2H-molybdenum diselenide, Zn incorporated on the Mo sublattice
functional: r2SCAN+rVV10 with HSE06 band edges
highest stable charge state: 1 e
lowest stable charge state: -2 e

ceria (cerium dioxide) (#225), H at an interstitial site
functional: r2SCAN with HSE06 band edges
remark: not checked against measurements
highest stable charge state: 1 e
lowest stable charge state: -1 e